Simulation summary

1. CaLa3Al8 in P3m1: r2SCAN unscreened free-carrier plasma energy ħω_p 3.02 eV, ħω of the lowest plasmon 13.08 eV, −Re(ε)/Im(ε) at a wavelength of 633 nm 0.15, α_s (opaque sample) 36 %, daylight transmittance of a 10 nm film 16 %, width of the photon-energy range with hyperbolic dispersion 0.00 eV